Computed values

Task: estimate the r2SCAN result for the point defect Nb(Al)⁰ (next to 8 Al and 4 Mo) in TiNbMo2Al12 in I4/mmm (pure-element reservoirs, 32-atom supercell).
Answer: defect formation energy 0.64 eV